{"formula": "low-density amorphous InGaZnO4 (5.24 g/cm³)", "case": "Zn atom (bonded to 4 O; 3.59 Å from the defect) at an O vacancy holding one H (charge +1; as H on metal; the missing O was bonded to 1 In, 1 Ga and 1 Zn; nearest metals In at 2.1 Å, Zn at 2.4 Å, Ga at 3.3 Å, In at 3.5 Å and Zn at 3.7 Å)", "xc": "HSE06 on r2SCAN geometries", "remark": "such values missed their lab check; a learned potential made the glass; includes a lasting rearrangement of the glass", "quadrupole coupling C_Q of ⁶⁷Zn [MHz]": -32.9}
{"formula": "amorphous InZnO_x (In/Zn = 1/2)", "case": "Zn atom (bonded to 4 O; 3.31 Å from the defect) at an O vacancy (charge 0; the missing O was bonded to 1 In and 3 Zn; nearest metals In at 1.9 Å, Zn at 2.0 Å, Zn at 2.5 Å, Zn at 2.6 Å and Zn at 3.3 Å)", "xc": "LAK on r2SCAN geometries", "remark": "such values missed their lab check; a learned potential made the glass; the structure isn't a minimum in HSE06; includes a lasting rearrangement of the glass", "quadrupole coupling C_Q of ⁶⁷Zn [MHz]": -16.6}
{"formula": "amorphous indium gallium zinc oxide with an atomic ratio of In:Ga:Zn = 1:1:4", "case": "Zn atom (bonded to 4 O at 1.96 to 2.01 Å), no defects, quench #2", "xc": "r2SCAN with semicore states", "remark": "such values missed their lab check; a learned potential made the glass; the sign means little, as η is near 1", "quadrupole coupling C_Q of ⁶⁷Zn [MHz]": -14.1}
{"formula": "amorphous In-Ga-Zn oxide (In:Ga:Zn = 2:1:1)", "case": "Zn atom (bonded to 3 O; to 4 O without the defect; 3.80 Å from the defect) at an O vacancy holding two H (charge +2; as one H on metal and a hydroxyl; the missing O was bonded to 2 In and 2 Zn; nearest metals Zn at 1.9 Å, In at 2.2 Å, In at 2.2 Å, Zn at 2.6 Å and Zn at 3.5 Å)", "xc": "LAK on r2SCAN geometries", "remark": "such values missed their lab check; a learned potential made the glass", "quadrupole coupling C_Q of ⁶⁷Zn [MHz]": 52.2}
{"formula": "amorphous indium gallium zinc oxide with an atomic ratio of In:Ga:Zn = 1:3:6", "case": "Zn atom (bonded to 4 O; 3.97 Å from the defect) at interstitial H (charge -1; as H on metal; nearest metals Ga at 1.6 Å, Zn at 2.1 Å, In at 2.7 Å, Zn at 3.2 Å and Ga at 3.3 Å)", "xc": "LAK on r2SCAN geometries", "remark": "such values missed their lab check; a learned potential made the glass; usually not the lowest form at this charge; includes a lasting rearrangement of the glass", "quadrupole coupling C_Q of ⁶⁷Zn [MHz]": -15.2}
{"formula": "amorphous InZnO_x (In/Zn = 1/3)", "case": "Zn atom (bonded to 4 O at 1.93 to 2.06 Å), no defects, quench #2", "xc": "r2SCAN with semicore states", "remark": "such values missed their lab check; a learned potential made the glass", "quadrupole coupling C_Q of ⁶⁷Zn [MHz]": 13.6}
{"formula": "amorphous In-Ga-Zn oxide (In:Ga:Zn = 3:1:2)", "case": "Zn atom (bonded to 4 O at 1.90 to 2.07 Å), defect-free, quenched sample 7", "xc": "LAK on r2SCAN geometries", "remark": "such values missed their lab check; a learned potential made the glass", "quadrupole coupling C_Q of ⁶⁷Zn [MHz]": 9.9}
{"formula": "amorphous GaZnO_x (Ga/Zn = 1/2)", "case": "Zn atom (bonded to 4 O; 3.11 Å from the defect) at an O vacancy holding one H (charge +1; as H on metal; the missing O was bonded to 2 Ga and 1 Zn; nearest metals Ga at 1.7 Å, Zn at 2.9 Å, Ga at 3.0 Å, Zn at 3.4 Å and Zn at 3.4 Å)", "xc": "HSE06 on r2SCAN geometries", "remark": "such values missed their lab check; a learned potential made the glass", "quadrupole coupling C_Q of ⁶⁷Zn [MHz]": -19.1}
{"formula": "amorphous In-Ga-Zn oxide (In:Ga:Zn = 3:1:1)", "case": "Zn atom (bonded to 4 O at 1.91 to 2.31 Å), defect-free, quenched sample 3", "xc": "r2SCAN with semicore states", "remark": "such values missed their lab check; a learned potential made the glass", "quadrupole coupling C_Q of ⁶⁷Zn [MHz]": 41.3}
{"formula": "amorphous indium gallium zinc oxide with an atomic ratio of In:Ga:Zn = 5:1:6", "case": "Zn atom (bonded to 4 O; 2.97 Å from the defect) at an O vacancy holding one H (charge +1; as H on metal; the missing O was bonded to 1 In, 1 Ga and 2 Zn; nearest metals Ga at 1.8 Å, Zn at 2.0 Å, In at 2.1 Å, Zn at 2.7 Å and Zn at 3.0 Å)", "xc": "r2SCAN meta-GGA", "remark": "such values missed their lab check; a learned potential made the glass", "quadrupole coupling C_Q of ⁶⁷Zn [MHz]": 22.0, "field-gradient asymmetry η": 0.50}
{"formula": "amorphous In-Ga-Zn oxide (In:Ga:Zn = 4:2:3)", "case": "Zn atom (bonded to 4 O at 1.90 to 2.04 Å), defect-free, quenched sample 5", "xc": "LAK on r2SCAN geometries", "remark": "such values missed their lab check; a learned potential made the glass", "quadrupole coupling C_Q of ⁶⁷Zn [MHz]": 23.4}
{"formula": "amorphous indium gallium zinc oxide with an atomic ratio of In:Ga:Zn = 1:3:2", "case": "Zn atom (bonded to 4 O; 3.99 Å from the defect) at an O vacancy holding one H (charge +1; as H on metal; the missing O was bonded to 3 Ga; nearest metals Ga at 1.7 Å, Ga at 1.9 Å, Ga at 2.0 Å, Zn at 3.5 Å and Zn at 3.5 Å)", "xc": "LAK on r2SCAN geometries", "remark": "such values missed their lab check; a learned potential made the glass", "quadrupole coupling C_Q of ⁶⁷Zn [MHz]": -14.1}
{"formula": "amorphous indium gallium zinc oxide with an atomic ratio of In:Ga:Zn = 2:1:2", "case": "Zn atom (bonded to 4 O; 3.66 Å from the defect) at interstitial H (charge +1; as a hydroxyl; nearest metals In at 2.5 Å, In at 2.7 Å, In at 2.8 Å, Zn at 2.8 Å and In at 2.9 Å)", "xc": "HSE06 on r2SCAN geometries", "remark": "such values missed their lab check; a learned potential made the glass; includes a lasting rearrangement of the glass; the sign means little, as η is near 1", "quadrupole coupling C_Q of ⁶⁷Zn [MHz]": -27.2}
{"formula": "amorphous indium gallium zinc oxide with an atomic ratio of In:Ga:Zn = 1:4:1", "case": "Zn atom (bonded to 5 O at 1.92 to 2.25 Å), no defects, quench #2", "xc": "LAK on r2SCAN geometries", "remark": "such values missed their lab check; a learned potential made the glass; the sign means little, as η is near 1", "quadrupole coupling C_Q of ⁶⁷Zn [MHz]": 12.2}
{"formula": "amorphous Ga-Zn oxide (Ga:Zn = 1:1)", "case": "Zn atom (bonded to 4 O; 3.57 Å from the defect) at an O vacancy holding two H (charge +2; as one H on metal and a hydroxyl; the missing O was bonded to 2 Ga and 1 Zn; nearest metals Ga at 1.7 Å, Ga at 2.1 Å, Zn at 2.2 Å, Zn at 3.3 Å and Zn at 3.5 Å)", "xc": "r2SCAN meta-GGA", "remark": "such values missed their lab check; a learned potential made the glass", "quadrupole coupling C_Q of ⁶⁷Zn [MHz]": -25.2, "field-gradient asymmetry η": 0.68}
{"formula": "amorphous indium gallium zinc oxide with an atomic ratio of In:Ga:Zn = 1:2:1", "case": "Zn atom (bonded to 4 O; 3.06 Å from the defect) at interstitial H (charge -1; as H on metal; nearest metals In at 1.8 Å, Ga at 2.2 Å, Ga at 2.7 Å, Zn at 3.1 Å and In at 3.1 Å)", "xc": "LAK on r2SCAN geometries", "remark": "such values missed their lab check; a learned potential made the glass; usually not the lowest form at this charge", "quadrupole coupling C_Q of ⁶⁷Zn [MHz]": 24.6}
{"formula": "amorphous InZnO_x (In/Zn = 1/5)", "case": "Zn atom (bonded to 4 O at 1.92 to 2.13 Å) (the lower in coupling of 2 such), no defects, quench #2", "xc": "HSE06 on r2SCAN geometries", "remark": "such values missed their lab check; a learned potential made the glass", "quadrupole coupling C_Q of ⁶⁷Zn [MHz]": -19.4}
{"formula": "amorphous indium gallium zinc oxide with an atomic ratio of In:Ga:Zn = 1:1:2", "case": "Zn atom (neighbours O at 1.86, 1.90 and 1.96 Å; nearest metal Zn at 2.72 Å; 2.11 Å from the defect) at an O vacancy (charge +2; the missing O was bonded to 2 In and 2 Zn; nearest metals Zn at 2.1 Å, In at 2.1 Å, In at 2.5 Å, Zn at 2.7 Å and Zn at 3.3 Å)", "xc": "HSE06 on r2SCAN geometries", "remark": "such values missed their lab check; a learned potential made the glass", "quadrupole coupling C_Q of ⁶⁷Zn [MHz]": 46.7, "field-gradient asymmetry η": 0.68}